First-principles data

thortveitite-type scandium disilicate, Li<sub>Sc</sub> center, substitution level 1/8 | r2SCAN+rVV10 | net spin moment of the cell: 2 μB | largest spin moment on one atom: 0.535 μB